We ran r2SCAN on α-Sn2P2O7 and found that its mass that the first step gives off as O2 is 27.2 %.

We ran r2SCAN on ZnSn2O5 (space group Cmcm) and found that its mass that the first step gives off as O2 is 16.7 %.